Computed values

We ran PBEsol on SrInSnH [P3m1] (remark: doubtful) and found that its static dielectric constant κ is 27. When InAlK2Te4 [I-42m, no. 121] is calculated with r2SCAN, the static dielectric constant κ is 10. When CuRbS [I4/mmm, no. 139] (initially I4/mmm) is calculated with r2SCAN, the static dielectric constant κ is 6. When CsI2 [C2/m, no. 12] ([010], [100] shear strain component = +6.75%) is calculated with r2SCAN, the static dielectric constant κ is 11.